Calculated properties

crystal  system  functional  remark  result
magnesium-doped tetragonal Hf0.5Zr0.5O2 (space group P42/nmc) with Mg on 3.12% of its cation sites and compensating vacancies on 1.56% of its O sites  on a (111) polar-phase template at -1% epitaxial strain, in its own energetically favored orientation, one Zr16Hf15MgO63 quasirandom configuration  r2SCAN+rVV10  the tetragonal cell is distorted, and is tetragonal only on average  average QTAIM atomic charge of Mg 1.77 e; average QTAIM atomic charge of Hf 2.73 e; average QTAIM atomic charge of Zr 2.70 e; average QTAIM atomic charge of O -1.36 e
antipolar orthorhombic Pbca HfO2 with a magnesium cation fraction of 3.12% and a compensating oxygen-vacancy concentration of 1.56% of O sites  on a (111) polar-phase template at 0% epitaxial strain, in its own energetically favored orientation, one Hf31MgO63 quasirandom configuration  r2SCAN+rVV10  -  average QTAIM atomic charge of Mg 1.77 e; average QTAIM atomic charge of Hf 2.73 e; average QTAIM atomic charge of O -1.37 e
ZrO2:Mg (3.12 cat%) in the monoclinic P21/c phase with compensating V_O on 1.56% of sites  on a (001) polar-phase template at -3% epitaxial strain, in its own energetically favored orientation, one Zr31MgO63 quasirandom configuration  r2SCAN+rVV10  -  average QTAIM atomic charge of Mg 1.76 e; average QTAIM atomic charge of Zr 2.67 e; average QTAIM atomic charge of O -1.34 e